DFT results

r2SCAN meta-GGA gives a neutral Pd-on-Hf antisite (20-fold site) in Hf3Pd2Al7 (C2/m) (36-atom cell) an electronic DOS in a window of about ±0.4 eV centered on the Fermi energy of 0.359 states/eV per atom.